TiN(111), with a full layer of O in the places of the next N, and H on one O in three, carrying the product of O-H* + Ru(acac)2(CO)2 → O-Ru(acac)(CO)2* + Hacac, reaction Ru(acac)(CO)2* + H2 → RuH(CO)2* + Hacac, 1.62 nm² surface unit cell, gas-phase pressure of 10 Pa / transition-state theory on optB88-vdW//r2SCAN+rVV10 (remark: not checked against measurements; the precursor's own reaction is doubtful) / log10 of net reaction events per site per second at 150 °C, disregarding competing reactions -10.8 / log10 of net reaction events per site per second at 250 °C, disregarding competing reactions -8.2 / log10 of net reaction events per site per second at 350 °C, disregarding competing reactions -6.5 / log10 of net reaction events per site per second at 450 °C, disregarding competing reactions -5.2
amorphous TiO2 surface bearing 4.1 OH groups per nm², reaction O-H* + TiCl4 → O-TiCl3* + HCl at a full inhibitor layer of acetylacetone (enol) (bound by Hacac + OH* → C5H7O2* + H2O; 2.0 per nm²), less one molecule per cell,, surface cell area 1.46 nm² / optB88-vdW//r2SCAN+rVV10 (remark: not checked against measurements; one patch of a glass that a learned potential made) / saddle-point energy relative to the isolated reactants -0.45 eV / energy barrier with respect to the adsorbed state 0.52 eV / change in transition-state energy due to the inhibitor (inhibited − uninhibited, most favorable site on each) 0.54 eV / final-state energy with products adsorbed, relative to reactants at infinite separation -0.93 eV / reaction energy including product desorption, relative to the separated reactants -0.53 eV
bare amorphous Al2O3 surface, reaction Ru(tmm)(CO)3 → Ru(tmm)(CO)2* + CO (Ru(tmm)(CO)3 = tricarbonyl(trimethylenemethane)ruthenium), 1.11 nm² surface unit cell, gas-phase pressure of 10 Pa / transition-state theory on r2SCAN+rVV10 (remark: this method missed its lab check on sticking probabilities; one patch of a glass that a learned potential made) / base-10 logarithm of the reverse rate coefficient in s⁻¹ at 250 °C 12.6 / lg of the reactive collision probability at the surface at 250 °C -4.4
pristine Mo(110), inhibitor layer of hexanethiol (bound by HexSH → C6H13S* + ½ H2), surface cell area 1.54 nm² / RPBE//r2SCAN+rVV10 (remark: r2SCAN+rVV10 missed its lab check on layers' densities and losses) / ΔE per molecule added, θ = 0 → 0.7 nm⁻² -1.56 eV
methylated amorphous SiO2 (a model of SiOCH), with 2.8 Si-CH3 and 1.4 OH per nm², reaction O-[C3H9Si]* + Cu(dmap)2 → O-Cu(dmap)* + [C3H9Si]dmap (Cu(dmap)2 = bis(1-dimethylamino-2-propoxo)copper) at a full inhibitor layer of (dimethylamino)trimethylsilane (bound by SiMe3(NMe2) + H* → SiC3H9* + C2H7N; 0.7 per nm²), 1.45 nm² cell / ωB97M-V//r2SCAN+rVV10 (remark: not checked against measurements; one patch of a glass that a learned potential made; the slab may have a lower form) / saddle-point energy relative to the isolated reactants 0.41 eV / energy barrier with respect to the adsorbed state 1.41 eV / final-state energy with products adsorbed, relative to reactants at infinite separation -0.36 eV / reaction energy including product desorption, relative to the separated reactants 0.49 eV
amorphous MoO3 with 4.1 OH per nm² (a model of molybdenum's native oxide), MoO2Cl2 adsorbed on a full inhibitor layer of pyridine (bound by pyridine → C5H4N* + H*; 2.0 per nm²), less one molecule per cell,, 1.46 nm² cell, gas at 10 Pa / transition-state theory on HSE06-D3(BJ)//r2SCAN+rVV10 (remark: not checked against measurements; a better pose may have been missed; its electronic state is in doubt; one patch of a glass that a learned potential made; with estimated vibrations) / log10(equilibrium coverage) of the molecularly adsorbed species at 400 °C, as a fraction of sites and with reactions neglected -5.7
monoclinic HfO2(-111) hydroxylated to 2.3 OH/nm² at terminal sites and 2.3 OH/nm² at bridging sites, RuO4 adsorbed, surface cell area 1.31 nm² / r2SCAN+rVV10 (remark: not checked against measurements) / adsorption energy for molecular (undissociated) adsorption, negative if favourable -1.52 eV
pristine Ru(0001), reaction [C6H17N2Si]* + Ru(acac)3 → acac* + [C6H17N2Si]Ru(acac)2* (Ru(acac)3 = tris(acetylacetonato)ruthenium) at a full inhibitor layer of bis(dimethylamino)dimethylsilane (bound by SiMe2(NMe2)2 → SiC6H17N2* + ½ H2; 1.9 per nm²), surface cell area 1.57 nm² / optB88-vdW//r2SCAN+rVV10 (remark: not checked against measurements; from a constrained structure, not a true saddle) / saddle-point energy relative to the isolated reactants 2.16 eV / energy barrier with respect to the adsorbed state 3.59 eV
pristine Cu(111), reaction [C4H9S]* + CoCp(CO)2 → C5H5* + [C4H9S]Co(CO)2 (CoCp(CO)2 = dicarbonyl(cyclopentadienyl)cobalt) at a full inhibitor layer of butanethiol (bound by BuSH → C4H9S* + ½ H2; 6.1 per nm²), 1.48 nm² surface unit cell, gas-phase pressure of 10 Pa / transition-state theory on optB88-vdW//r2SCAN+rVV10 (remark: not checked against measurements; an inhibitor lifts off the surface, over an unknown barrier; from a constrained structure, not a true saddle; its electronic state is in doubt; with estimated vibrations) / Arrhenius activation energy Ea with the adsorbed state as initial state, T = 250 °C 3.56 eV / log10 of the rate constant from the adsorbed state in s⁻¹ at 250 °C -21.7 / lg of the reactive collision probability at the surface at 250 °C -34.9
pristine W(110), reaction WF6 → WF5* + F* at a full inhibitor layer of butanethiol (bound by BuSH → C4H9S* + ½ H2; 6.1 per nm²), less one molecule per cell,, 1.48 nm² surface unit cell, gas-phase pressure of 10 Pa / transition-state theory on rev-vdW-DF2//r2SCAN+rVV10 (remark: not checked against measurements; a lower path may exist; from a constrained structure, not a true saddle; the inhibitors move aside, over an unknown barrier; the reference layer relaxed to a lower form; the top may be a constrained point on the way into the layer; with estimated vibrations) / Arrhenius activation energy Ea with the adsorbed state as initial state, T = 400 °C 1.09 eV / log10 of the rate constant from the adsorbed state in s⁻¹ at 400 °C 6.2 / base-10 logarithm of the reverse rate coefficient in s⁻¹ at 400 °C 1.6 / base-10 logarithm of the per-site forward rate in s⁻¹ at 400 °C, assuming no reverse reaction 2.7
clean WC(0001) (W-terminated), reaction [C6H5N]H* + Hf(NMe2)4 → [C6H5N]Hf(NMe2)3* + HNMe2 (Hf(NMe2)4 = tetrakis(dimethylamido)hafnium) at a full inhibitor layer of aniline (bound by aniline → C6H6N* + ½ H2; 3.4 per nm²), 0.88 nm² surface unit cell, gas-phase pressure of 10 Pa / transition-state theory on optB88-vdW//r2SCAN+rVV10 (remark: not checked against measurements; the layer has a lower form; with estimated vibrations) / base-10 logarithm of the reverse rate coefficient in s⁻¹ at 250 °C 3.8 / Arrhenius desorption energy E_des of the gaseous product, T = 250 °C 1.06 eV / log10 k_des (k_des in s⁻¹) for the gaseous product at 250 °C 8.2 / lg of the reactive collision probability at the surface at 250 °C -1.7
Si(100)-(2×1) with Cl-Si-Si-Cl surface dimers (one Cl per dimer atom), tetrakis(ethylmethylamido)hafnium adsorbed, surface cell area 1.18 nm² / transition-state theory on rev-vdW-DF2//r2SCAN+rVV10 (remark: not checked against measurements; an electron probably moves on adsorption; crowded by its periodic images) / base-10 logarithm of the rate constant for desorption of the intact molecule in s⁻¹ at 150 °C 12.1
rutile SnO2(110) with 4.7 nm⁻² terminal OH and 4.7 nm⁻² bridging OH, HfCl4 adsorbed on a full inhibitor layer of (dimethylamino)trimethylsilane (bound by SiMe3(NMe2) + H* → SiC3H9* + C2H7N; 2.3 per nm²), less one molecule per cell,, surface cell area 1.29 nm² / optB88-vdW//r2SCAN+rVV10 (remark: not checked against measurements; sensitive to the slab's thickness) / adsorption energy for molecular (undissociated) adsorption, negative if favourable -1.69 eV
pristine Ta(110), inhibitor layer of aniline (bound by aniline → C6H6N* + ½ H2), surface cell area 1.23 nm² / rev-vdW-DF2//r2SCAN+rVV10 (remark: r2SCAN+rVV10 missed its lab check on layers' densities and losses) / maximum coverage before sites run out or added molecules gain over 2.0 eV less than the first 2.4 molecules per nm²
wurtzite CoO(0001) with 5.7 bridging OH per nm² (a model of cobalt's native oxide), reaction C2H5O* → C2H4O + H* at a full inhibitor layer of ethanol (bound by EtOH + OH* → C2H5O* + H2O; 5.7 per nm²), 1.40 nm² cell / optB88-vdW//r2SCAN+rVV10 (remark: r2SCAN+rVV10 missed its lab check on layers' densities and losses; an unconfirmed saddle; the saddle may be that of another motion; this method nearly closes the oxide's gap) / energy barrier 1.09 eV
GaN(0001), with OH on three in four of the top Ga atoms and H2O on the rest, MoO2Cl2 adsorbed, 1.05 nm² cell, gas at 10 Pa / transition-state theory on rev-vdW-DF2//r2SCAN+rVV10 (remark: not checked against measurements; includes a rearrangement of the surface; the polar slab has an unscreened field; the slab has a lower form) / log10(equilibrium coverage) of the molecularly adsorbed species at 250 °C, as a fraction of sites and with reactions neglected -4.9
amorphous Si3N4 with 4.3 NH2 and 4.3 NH per 100 Å² of surface, reaction N-H* + CCTBA → N-Co2(CO)6(C6H10·H)* (with further changes of bonds; CCTBA = dicobalt hexacarbonyl tert-butylacetylene), surface cell area 1.16 nm² / optB88-vdW//r2SCAN+rVV10 (remark: not checked against measurements; its edge-sharing tetrahedra may be unusually reactive; one patch of a glass that a learned potential made; other bonds change too; the slab has a lower form) / final-state energy with products adsorbed, relative to reactants at infinite separation -0.37 eV